DFT results

Calculations on AgGeSiAs2P in P1 with AM05 yield a density of electronic states g(E) within roughly 0.4 eV on either side of the Fermi level of 0.179 states/eV per atom.
Calculations on hexagonal chromium nickel phosphide (CrNiP) in P-62m with TPSS yield a density of electronic states g(E) within roughly 0.4 eV on either side of the Fermi level of 0.615 states/eV per atom, a spin polarization P close to the Fermi level of 30.89 % and a largest local magnetic moment (spin contribution) of 2.693 μ_B.
Calculations on monoclinic Hf-Pd compound HfPd in P21/m with r2SCAN+SOC yield a density of electronic states g(E) within roughly 0.4 eV on either side of the Fermi level of 0.597 states/eV per atom.
With r2SCAN+SOC, we obtain for Zr2Pt in Immm a density of electronic states g(E) within roughly 0.4 eV on either side of the Fermi level of 0.573 states/eV per atom.
With LDA, we obtain for GePb3C3Sn in Cm a density of electronic states g(E) within roughly 0.4 eV on either side of the Fermi level of 0.048 states/eV per atom.
With BEEF-vdW, we obtain for monoclinic manganese lead silicide (Mn10PbSi) in C2/m a density of electronic states g(E) within roughly 0.4 eV on either side of the Fermi level of 1.076 states/eV per atom, a spin polarization P close to the Fermi level of -27.22 % and a largest local magnetic moment (spin contribution) of 3.417 μ_B.
Calculations on LaAgPt2In2 in Cccm with r²SCAN yield a density of electronic states g(E) within roughly 0.4 eV on either side of the Fermi level of 0.586 states/eV per atom.
With HSE, we obtain for rhombohedral Cr-Ru-In compound CrRu2In in R-3m (remark: not the ground state) a density of electronic states g(E) within roughly 0.4 eV on either side of the Fermi level of 0.484 states/eV per atom, a spin polarization P close to the Fermi level of -14.27 % and a largest local magnetic moment (spin contribution) of 3.260 μ_B.
Calculations on La4Ga3Si5 in Cm with r2SCAN+SOC yield a density of electronic states g(E) within roughly 0.4 eV on either side of the Fermi level of 0.414 states/eV per atom.
Calculations on CdNS3 in R-3 with optB88-vdW yield a density of electronic states g(E) within roughly 0.4 eV on either side of the Fermi level of 0.172 states/eV per atom.
With HSE, we obtain for trigonal Sn7Ge3PbSi in P3m1 a density of electronic states g(E) within roughly 0.4 eV on either side of the Fermi level of 0.049 states/eV per atom.
With BLYP, we obtain for tetragonal Zr-Fe-Ni compound Zr8FeNi3 in P422 a density of electronic states g(E) within roughly 0.4 eV on either side of the Fermi level of 1.194 states/eV per atom.
Calculations on TaFeCoSi in F-43m with r²SCAN yield a density of electronic states g(E) within roughly 0.4 eV on either side of the Fermi level of 0.237 states/eV per atom, a spin polarization P close to the Fermi level of 85.38 %, an ω_max(Γ) of the simulation cell of 325.8 1/cm and a largest local magnetic moment (spin contribution) of 1.207 μ_B.
Calculations on rhombohedral SnGeMoSiO6 in R3 with LDA yield a density of electronic states g(E) within roughly 0.4 eV on either side of the Fermi level of 0.347 states/eV per atom, a spin polarization P close to the Fermi level of 84.58 % and a largest local magnetic moment (spin contribution) of 1.512 μ_B.
Calculations on tetragonal Ti-Co-Ni-Al compound Ti2Co3NiAl6 in I4mm (at 6 GPa) with GGA-PBEsol yield a density of electronic states g(E) within roughly 0.4 eV on either side of the Fermi level of 0.609 states/eV per atom.
With rVV10, we obtain for trigonal Mo4S2Se5Te in P3m1 (using the Ti4S2Se5Te cell parameters) a density of electronic states g(E) within roughly 0.4 eV on either side of the Fermi level of 0.769 states/eV per atom.
With vdW-DF-C09, we obtain for monoclinic ordered Ba0.375Sr0.625Pb2 in Pm a density of electronic states g(E) within roughly 0.4 eV on either side of the Fermi level of 0.456 states/eV per atom.
Calculations on IrCoGe4 in P4/mmm with r²SCAN yield a density of electronic states g(E) within roughly 0.4 eV on either side of the Fermi level of 0.404 states/eV per atom.
Calculations on trigonal Ti2W2S7Se in P3m1 (ε_biax = +1.5% in the (0001) plane) with HSEsol yield a density of electronic states g(E) within roughly 0.4 eV on either side of the Fermi level of 0.189 states/eV per atom.
With rVV10, we obtain for tetragonal SnTi4GeAs2Te4 in I-42m a density of electronic states g(E) within roughly 0.4 eV on either side of the Fermi level of 0.640 states/eV per atom, an arithmetic mean of the Voigt and Reuss shear moduli of 38.91 GPa, a Hill Young's modulus EH of 100.3 GPa, an ω_max(Γ) of the simulation cell of 243.9 1/cm and a Poisson's ratio (Voigt–Reuss–Hill average) of 0.289.
With PBEsol+SOC, we obtain for AlB2-type MnB2 a density of electronic states g(E) within roughly 0.4 eV on either side of the Fermi level of 0.268 states/eV per atom, a largest local magnetic moment (spin contribution) of 2.378 μ_B and a magnitude of the largest atomic orbital magnetic moment of 0.007 μ_B. When MnB2 (P6/mmm) is measured, the ordered moment is 2.6 μB (for Mn, 77 K).
Calculations on monoclinic Pb9Te2Se in C2/m with r²SCAN yield a density of electronic states g(E) within roughly 0.4 eV on either side of the Fermi level of 0.489 states/eV per atom.
Calculations on monoclinic Ba-Sr-Pd compound Ba2Sr3Pd in C2/m with HISS yield a density of electronic states g(E) within roughly 0.4 eV on either side of the Fermi level of 0.841 states/eV per atom.
With GGA-PBEsol, we obtain for monoclinic barium strontium copper oxide (Ba2SrCu3O6) in C2/m (ε_biax = +2.4% in the (100) plane) (remark: doubtful: the average over energy may be far from the value at the Fermi level itself, and can even change the other way) a density of electronic states g(E) within roughly 0.4 eV on either side of the Fermi level of 0.338 states/eV per atom.